Computed values

r2SCANh predicts that monoclinic GeMg3N4Sr (Cm) has a computed smallest direct band-gap energy Eg,dir of 2.45 eV, a computed fundamental gap including spin–orbit effects of 2.43 eV, a density of 4.10 g/cc and a signed distance to the hull of all other phases (positive above) of 69 meV per atom.
r2SCANh predicts that orthorhombic Cl2Ga (Pnna) has a computed VBM–CBM gap of 4.94 eV.
Meep, on r2SCAN with the gap of HSE06 gives monoclinic CdO6Pb2Te (C2/c) an efficiency of one zone of a flat lens at a wavelength of 633 nm of 44 %.
r2SCAN+U predicts that BaV4O9 (P4/n) has a density of 3.91 g/cc and a signed distance to the hull of all other phases (positive above) of 32 meV per atom.